In the lab, unstrained BN (cubic, F-43m) shows a refractive index of 2.097 (at 712.5 nm, 300 K).
Task: estimate the HSE06+BSE result for BN (space group F-43m) (+2% uniaxial strain along [001], other dimensions held).
Answer: refractive index at 589 nm with excitons 2.249

Task: estimate the HSE06+BSE result for SrMg3O4 (space group Pm-3m, no. 221).
Answer: refractive index at 589 nm with excitons 1.972

Q: What does HSE06+BSE give for ScAlN2 (space group Pmc21)?
A: The refractive index at 589 nm with excitons is 2.500.

Task: estimate the HSE06+BSE result for rhombohedral LaGaO3 (ε_[1-100] = +3.6%, uniaxial).
Answer: refractive index at 589 nm with excitons 2.194